{"formula": "RuPd4Zn5", "sg": "Pmmm", "xc": "r²SCAN", "shear elastic modulus [GPa]": 59.6, "elastic modulus [GPa]": 160, "Poisson's coefficient ν": 0.34, "theoretical density [g/cm^3]": 10.3, "bulk modulus of elasticity [GPa]": 167, "elastic anisotropy index Aᵁ": 2.0}
{"formula": "Ca2Ag3Au2", "sg": "C2/m", "xc": "r²SCAN", "shear elastic modulus [GPa]": 20.8, "elastic modulus [GPa]": 56.4, "Poisson's coefficient ν": 0.36, "theoretical density [g/cm^3]": 8.69, "bulk modulus of elasticity [GPa]": 65.9, "elastic anisotropy index Aᵁ": 2.0}
{"formula": "CaLaCuGa", "sg": "F-43m", "xc": "r²SCAN", "shear elastic modulus [GPa]": 24.5, "elastic modulus [GPa]": 63.3, "Poisson's coefficient ν": 0.29, "theoretical density [g/cm^3]": 5.28, "bulk modulus of elasticity [GPa]": 50.7, "elastic anisotropy index Aᵁ": 0.68}
{"formula": "Mg3IrPd2In3", "sg": "P-62m", "xc": "r²SCAN", "shear elastic modulus [GPa]": 31.7, "elastic modulus [GPa]": 85.3, "Poisson's coefficient ν": 0.35, "theoretical density [g/cm^3]": 8.21, "bulk modulus of elasticity [GPa]": 84.0, "elastic anisotropy index Aᵁ": 0.98}
{"formula": "BaSrMg10", "sg": "Pmmm", "xc": "r²SCAN", "shear elastic modulus [GPa]": 20.4, "elastic modulus [GPa]": 49.8, "Poisson's coefficient ν": 0.22, "theoretical density [g/cm^3]": 2.27, "bulk modulus of elasticity [GPa]": 29.9, "elastic anisotropy index Aᵁ": 0.34}
{"formula": "Mg4PdAl", "sg": "I422", "xc": "r²SCAN", "shear elastic modulus [GPa]": 17.5, "elastic modulus [GPa]": 48.1, "Poisson's coefficient ν": 0.37, "theoretical density [g/cm^3]": 3.27, "bulk modulus of elasticity [GPa]": 62.5, "elastic anisotropy index Aᵁ": 24}
{"formula": "LaZn2Ge", "sg": "P4/mmm", "xc": "r²SCAN", "shear elastic modulus [GPa]": 39.5, "elastic modulus [GPa]": 97.9, "Poisson's coefficient ν": 0.24, "theoretical density [g/cm^3]": 6.55, "bulk modulus of elasticity [GPa]": 60.7, "elastic anisotropy index Aᵁ": 0.32}
{"formula": "HfNb3Sn2C2", "sg": "P3m1", "xc": "r²SCAN", "shear elastic modulus [GPa]": 77.6, "elastic modulus [GPa]": 201, "Poisson's coefficient ν": 0.30, "theoretical density [g/cm^3]": 9.21, "bulk modulus of elasticity [GPa]": 165, "elastic anisotropy index Aᵁ": 0.33}
{"formula": "ordered Sr0.25Ca0.75Zn", "sg": "P4/mmm", "xc": "r²SCAN", "shear elastic modulus [GPa]": 21.7, "elastic modulus [GPa]": 53.6, "Poisson's coefficient ν": 0.24, "theoretical density [g/cm^3]": 3.80, "bulk modulus of elasticity [GPa]": 33.9, "elastic anisotropy index Aᵁ": 0.49}
{"formula": "Cu6MnWSe8", "sg": "P-4m2", "xc": "r²SCAN", "shear elastic modulus [GPa]": 20.9, "elastic modulus [GPa]": 52.9, "Poisson's coefficient ν": 0.26, "theoretical density [g/cm^3]": 5.96, "bulk modulus of elasticity [GPa]": 37.2, "elastic anisotropy index Aᵁ": 0.04}
{"formula": "Hf6GeSb2", "sg": "P-62m", "xc": "r²SCAN", "shear elastic modulus [GPa]": 65.2, "elastic modulus [GPa]": 168, "Poisson's coefficient ν": 0.29, "theoretical density [g/cm^3]": 12.2, "bulk modulus of elasticity [GPa]": 132, "elastic anisotropy index Aᵁ": 0.04}
{"formula": "O3-NaScO2", "xc": "r²SCAN", "shear elastic modulus [GPa]": 79.6, "elastic modulus [GPa]": 194, "Poisson's coefficient ν": 0.22, "theoretical density [g/cm^3]": 3.56, "bulk modulus of elasticity [GPa]": 111, "elastic anisotropy index Aᵁ": 0.62}